First-principles data

a-Ta$_2$O$_5$ (4.7 OH/nm²), N atom (in C4H14N2OZr; bonded to 2 C and Zr; accepting an H bond from O) of the adsorbed product of the step O-Zr(NMe2)3* + H2O → O-Zr(NMe2)2(OH)* + HNMe2 (earlier: Zr(NMe2)4 binds at O-H and loses NMe2 as HNMe2), coverage 0.79 per nm²
functional: r2SCAN ΔSCF on r2SCAN+rVV10 geometries
remark: not checked against measurements; one small patch, and a learned potential made the glass; the surface is metastable, as it has a lower form; one NMe2 had taken a further hydrogen beforehand, which the equation doesn't show; the product may have lower forms
N 1s binding energy shift with respect to N bound to 2 C and one Zr in gas-phase TDMAZr: 0.10 eV
initial-state term of the N 1s BE shift against N bonded to 2 C and Zr in tetrakis(dimethylamido)zirconium(IV) vapour: 1.04 eV
final-state (screening) part of the N 1s shift relative to N bonded to 2 C and Zr in gaseous Zr(NMe2)4: -0.94 eV

Si$_3$N$_4$/Si(111) interface, N atom (bonded to 3 Si at 1.76 to 1.77 Å; 3.4 Å from the defect's centre; 0.7 Å into the amorphous Si3N4 from the interface) at an N vacancy (charge 0; spin moment 1 μB; 1.2 Å into the amorphous Si3N4 from the interface) in a stack
functional: HSE06 ΔSCF
remark: atoms' shifts narrowly missed their lab check; one small model of the interface; the mean of any spin-split line
E$_B$(N 1s, with defect) − E$_B$(N 1s, same atom without defect): -0.22 eV